First-principles data

With PBE, we obtain for W3Mo2 [I4/mmm] (remark: doubtful) a density of states within about 0.4 eV of the Fermi level of 0.522 states/eV per atom.
Calculations on PbCrO4 [Cmmm] with LDA yield a density of states within about 0.4 eV of the Fermi level of 0.384 states/eV per atom, a spin polarisation near the Fermi level of 89.04 % and a largest spin moment on one atom of 1.911 μB.
Calculations on a neutral gallium vacancy defect (Vac_{Ga}) in AuCu3-type Ga3Lu (cell size N_atoms = 32) with PBEsol (remark: doubtful) yield a density of states within about 0.4 eV of the Fermi level of 0.366 states/eV per atom.
Calculations on antimony-site lead (Pb_{Sb}) in AuSb2 [Pa-3] (1 in every 16 substituted) with PBEsol yield a density of states within about 0.4 eV of the Fermi level of 0.412 states/eV per atom.
With AM05, we obtain for V2H [I41/amd] a density of states within about 0.4 eV of the Fermi level of 0.678 states/eV per atom.
Calculations on the PtIrSi2 (100) surface [Pmn21] (t_film = 7.1 Å) with WC yield a density of states within about 0.4 eV of the Fermi level of 0.443 states/eV per atom.
Calculations on HfTiSi4 [P21/m] with PBEsol yield a density of states within about 0.4 eV of the Fermi level of 0.269 states/eV per atom.
With rev-vdW-DF2, we obtain for lithium-site magnesium (Mg_{Li}) in AlLi [I41/amd] (-0.75% (001) epitaxial strain, dopant fraction 1/16) a density of states within about 0.4 eV of the Fermi level of 0.203 states/eV per atom.